Task: estimate the r2SCAN meta-GGA result for Sc4BiSb3S4 [I4mm].
Answer: mean density of states in a window of roughly ±0.4 eV centred on EF 0.418 states/eV per atom

Task: estimate the r²SCAN+rVV10 result for W3SnSe4Te4 [Pmm2] (lattice parameters set to W3VSe4Te4 values).
Answer: mean density of states in a window of roughly ±0.4 eV centred on EF 0.366 states/eV per atom

Q: What does DFT (PBEsol) give for BaZn [Pm-3m]?
A: The mean density of states in a window of roughly ±0.4 eV centred on EF is 0.810 states/eV per atom, the unscreened plasma energy averaged over polarisation directions is 5.081 eV and the bulk resistivity × MFP, directional mean is 12.89 10⁻¹⁶ Ω m².

Q: What does DFT (PBEsol) give for Zr4V4Sn3Ge [I4mm]?
A: The mean density of states in a window of roughly ±0.4 eV centred on EF is 0.589 states/eV per atom, the largest normal-mode wavenumber at the simulation cell's Brillouin-zone center is 294.0 1/cm and the mixing energy relative to ZrVSn and ZrVGe in the P4/nmm structure is 15.99 meV atom⁻¹.

Task: estimate the r2SCAN meta-GGA result for BaSrLa2Zn4Si4 [C2/m].
Answer: mean density of states in a window of roughly ±0.4 eV centred on EF 0.398 states/eV per atom, largest normal-mode wavenumber at the simulation cell's Brillouin-zone center 315.1 1/cm and mixing energy relative to BaLaZn2Si2 and SrLaZn2Si2 in the P-3m1 structure 4.727 meV atom⁻¹

Q: What does MS-PBEl give for ordered NbSe0.5S0.5 [Pmm2]?
A: The mean density of states in a window of roughly ±0.4 eV centred on EF is 0.589 states/eV per atom and the mixing energy relative to NbS and NbSe in the P-6m2 structure is -10.43 meV atom⁻¹.

Q: What does DFT (PBEsol) give for SrCaCuAl [Cm]?
A: The mean density of states in a window of roughly ±0.4 eV centred on EF is 0.846 states/eV per atom.

Q: What does DFT (PBEsol) give for HfZr2Ir6Pt3 [C2/m]?
A: The mean density of states in a window of roughly ±0.4 eV centred on EF is 0.516 states/eV per atom, the Voigt–Reuss–Hill shear modulus is 170.8 GPa, the VRH-averaged elastic modulus E is 427.8 GPa, the largest normal-mode wavenumber at the simulation cell's Brillouin-zone center is 222.1 1/cm, the mixing energy relative to ZrIr2Pt and HfIr2Pt in the P4/mmm structure is 0.338 meV atom⁻¹ and the Hill-averaged Poisson ratio is 0.252.